Simulation summary

Q: What does MS2 give for TiSi2-type titanium digermanide?
A: The electronic density of states near the Fermi level (within about 0.4 eV) is 0.360 states/eV per atom.

Q: What does DFT-LDA give for tetragonal gallium bismide in P4/nmm?
A: The electronic density of states near the Fermi level (within about 0.4 eV) is 0.364 states/eV per atom.

Q: What does PBE+D3(BJ) give for a neutral O vacancy (next to 3 Ir) in trigonal Ir1 O4 Pt1 in P-3m1 (24-site supercell)?
A: The electronic density of states near the Fermi level (within about 0.4 eV) is 0.347 states/eV per atom.

Q: What does r2SCAN meta-GGA give for a substitutional Sb impurity at the W site in hexagonal Nb1 O4 W1 in P-6m2 (doped at 1 in 4, biaxially strained by +1.5% in the (0001) plane) (remark: doubtful)?
A: The electronic density of states near the Fermi level (within about 0.4 eV) is 0.434 states/eV per atom.

Task: estimate the GGA-PBEsol result for Cu substituting for Ni (next to 1 Bi, 3 Ni and 6 Sn) in Ni3Sn3Bi in Cm (6.67% Cu).
Answer: electronic density of states near the Fermi level (within about 0.4 eV) 0.439 states/eV per atom

Q: What does revTPSS give for palladium (remark: doubtful)?
A: The electronic density of states near the Fermi level (within about 0.4 eV) is 1.658 states/eV per atom.

Q: What does GGA-PBEsol give for Ni on a lattice site in bcc elemental iron (1 of 32 replaced)?
A: The electronic density of states near the Fermi level (within about 0.4 eV) is 0.969 states/eV per atom, the spin polarization P close to the Fermi level is 23.73 %, the total spin moment per cell is 67.2 μ_B and the highest spin magnetic moment among all atomic sites is 2.224 μ_B.

Q: What does BLYP give for neutral antisite vanadium on the Ta sublattice (14-fold site) in monoclinic Ta3 V1 in P2/m (32-atom supercell under -0.8% (001) biaxial strain ({211} of the parent cubic lattice))?
A: The electronic density of states near the Fermi level (within about 0.4 eV) is 1.415 states/eV per atom.

Task: estimate the r2SCAN meta-GGA result for Nb substituting for Cr (site 3 of 3) in TiCr3Al2C2 in P3m1 (16.7% Nb).
Answer: electronic density of states near the Fermi level (within about 0.4 eV) 0.634 states/eV per atom

Task: estimate the PBE+D3(BJ) result for a neutral S-on-W antisite in WVS4 in Amm2 (under -3% of biaxial strain in the (10-10) plane, 24-atom cell).
Answer: electronic density of states near the Fermi level (within about 0.4 eV) 0.474 states/eV per atom, spin polarization P close to the Fermi level -9.39 % and highest spin magnetic moment among all atomic sites 0.403 μ_B

Q: What does GGA-PBE give for a neutral Al interstitial in hexagonal Al1 N1 Ti2 in P63/mmc (32-site supercell)?
A: The electronic density of states near the Fermi level (within about 0.4 eV) is 0.434 states/eV per atom.

Task: estimate the r2SCAN meta-GGA result for a neutral Sn vacancy (site 2 of 2) in orthorhombic Ag1 Cu5 Sn2 in Pmm2 (32-site supercell).
Answer: electronic density of states near the Fermi level (within about 0.4 eV) 0.283 states/eV per atom

Q: What does GGA-PBE give for θ-CuGa2 in P4/mmm (biaxially strained by -0.75% in the (001) plane)?
A: The electronic density of states near the Fermi level (within about 0.4 eV) is 0.267 states/eV per atom.

Q: What does PBE+D3(BJ) give for tetragonal argentic oxide in P42/mmc (biaxially strained by -0.8% in the (001) plane) (remark: doubtful: the average over energy may be far from the value at the Fermi level itself, and can even change the other way)?
A: The electronic density of states near the Fermi level (within about 0.4 eV) is 0.508 states/eV per atom.

Q: What does TPSS give for A15 Nb3Ir?
A: The electronic density of states near the Fermi level (within about 0.4 eV) is 0.754 states/eV per atom.

Q: What does rev-vdW-DF2 give for a neutral interstitial C atom in orthorhombic Ge4 Nb1 Ti1 in Amm2 (30-site supercell)?
A: The electronic density of states near the Fermi level (within about 0.4 eV) is 0.499 states/eV per atom.